First-principles data

Task: estimate the transition-state theory on optB88-vdW//r²SCAN+rVV10 result for the reaction [C5H4N]* + Ru(dmbd)(CO)3 → [C5H4N]Ru(dmbd)(CO)2* + CO (Ru(dmbd)(CO)3 = tricarbonyl(2,3-dimethylbutadiene)ruthenium) at a full inhibitor layer of pyridine (bound by pyridine → C5H4N* + ½ H2; 4.7 per nm²) on clean (111) surface of copper (surface cell area 1.48 nm², p = 10 Pa) (remark: not checked against measurements; from a constrained structure, not a true saddle; the final products' energy is unknown; with estimated vibrations).
Answer: log10 of the net rate per site in s⁻¹ at 150 °C, for this reaction in the absence of competing ones -27.9, log10 of the net rate per site in s⁻¹ at 250 °C, for this reaction in the absence of competing ones -23.2 and log10 of the net rate per site in s⁻¹ at 350 °C, for this reaction in the absence of competing ones -20.0

Task: estimate the HSE06 on r²SCAN geometries result for the γ-line for a rigid shift of 1/3[-1100] on the (0001) plane of SiC [P6₃mc, No. 186] (4H polytype, glide set, 2% biaxial tensile strain) (remark: not checked against measurements).
Answer: γ_usf with in-plane atomic positions held fixed and relaxation along the plane normal 2849 mJ/m² and generalised stacking fault energy at complete slip, with relaxation restricted to the normal direction 15.9 mJ/m²

Task: estimate the r²SCAN on r²SCAN+rVV10 geometries result for the adsorbed product of the step O-H* + Hf(NEtMe)4 → O-Hf(NEtMe)3* + HNEtMe on In₂O₃(111) (bixbyite, hydroxylated, bridging OH: 3.4 nm⁻²) (surface coverage 0.56 nm⁻²) (remark: the product may have lower forms).
Answer: adsorption-induced vacuum level shift ΔE_vac (relative to the surface without adsorbate) 0.35 eV

Q: What does r2SCAN give for Cu on Si's site in TiSi [Pnma] (remark: not checked against measurements)?
A: The ΔEf relative to the most stable Cu site (Ti-rich limit set by E_f = 0 for a native defect) is 0.00 eV, the ΔEf relative to the most stable Cu site (Si-rich limit set by E_f = 0 for a native defect) is 2.44 eV and the formation energy relative to the most stable Cu site, at the midpoint of the chemical potential range is 0.00 eV.

Q: What does r2SCAN give for amorphous La₂O₃ with one added Cu atom (net charge -1, Fermi energy at midgap, cell average over ground-state sites) (remark: not checked against measurements; a learned potential made the glass; the glass settled further in some cells)?
A: The formation energy with μ_Cu = E(bulk Cu) is 2.11 eV and the solution energy relative to a free copper atom is -1.78 eV.

Task: estimate the r²SCAN+rVV10//rev-vdW-DF2 result for the reaction Mo((CH3)3CN)2(N(CH3)2)2* → Mo((CH3)3CN)2(CH3NCH2)(N(CH3)2)* + H* on Si-terminated tetragonal MoSi2(112) (remark: the same calculation in rev-vdW-DF2 missed its lab check; the surface itself rearranges; the barrier may be far too high, as the path may not begin at the reactant's lowest pose).
Answer: energy barrier for the surface reaction from the adsorbed initial state 1.47 eV and energy of the activated complex relative to the reactant in the gas phase -1.99 eV

Task: estimate the r²SCAN+rVV10 result for Sc on W's site in free-standing monolayer 2H-WS2 (remark: a further charge may be stable).
Answer: stable charge state at midgap Fermi level -1 e

Q: What does ωB97M-V//ωB97X-D3(BJ) give for the gas-phase dissociation CuF(OH)⁺ → CuF⁺ + OH (remark: not checked against measurements; a ground state's spin is unsure)?
A: The dissociation energy at 0 K is 2.02 eV.